tetragonal InZrSc2 (P4/mmm, No. 123), -1% (001) biaxial strain / r2SCAN (remark: without LO-TO splitting) / highest phonon wavenumber at q = 0 (without LO–TO splitting) 209 1/cm
tetragonal ZrSi4C5 (I-4, No. 82), in the unit cell of TiSi4C5 / PET-OMAD-S (machine-learned potential) (remark: without LO-TO splitting) / highest phonon wavenumber at q = 0 (without LO–TO splitting) 824 1/cm
tetragonal K2Fr2OI2 (I4/mmm, No. 139) / r2SCAN (remark: without LO-TO splitting) / highest phonon wavenumber at q = 0 (without LO–TO splitting) 256 1/cm
rhombohedral Sn2Pd3Sc2 (R3m, No. 160) / PET-OMAD-S (machine-learned potential) (remark: without LO-TO splitting) / highest phonon wavenumber at q = 0 (without LO–TO splitting) 233 1/cm
trigonal B2NP (P3m1, No. 156), +3% (10-10) biaxial strain / r2SCAN (remark: without LO-TO splitting) / highest phonon wavenumber at q = 0 (without LO–TO splitting) 919 1/cm
tetragonal Al2Co3W (P4/mmm, No. 123), +1.5% (001) biaxial strain / r2SCAN (remark: without LO-TO splitting) / highest phonon wavenumber at q = 0 (without LO–TO splitting) 401 1/cm
Al2BPAs2 (P3m1) / PBEsol (remark: without LO-TO splitting) / highest phonon wavenumber at q = 0 (without LO–TO splitting) 645 1/cm
orthorhombic TiW2NbC4 (Cmm2, No. 35) / PBEsol (remark: without LO-TO splitting) / highest phonon wavenumber at q = 0 (without LO–TO splitting) 641 1/cm